First-principles data

Crystal & Theory & Shortest Cl–Rh bond length between adsorbate and surface [Å] & Shortest B–Rh bond length between adsorbate and surface [Å] & Intramolecular Cl–B bond length of the adsorbed species [Å] \\
\hline
BCl2 adsorbed on Rh(111) & rev-vdW-DF2 & 2.59 & 2.08 & 1.85 \\